First-principles data

1. SnCSi3 in Cm, #8: r2SCAN meta-GGA E_form 0.31 eV per atom
2. HfSnSi2O8 in I-4m2: HSE06 hybrid DFT E_form -2.79 eV per atom
3. PdAuLaGe2 in I-4m2, #119: DFT (PBEsol) (remark: without LO-TO splitting) highest optical phonon frequency at Γ 240 cm-1
4. PbGe3 in R-3m, #166, with the lattice vectors of SnGe3: DFT (PBEsol) (remark: without LO-TO splitting) highest optical phonon frequency at Γ 275 cm-1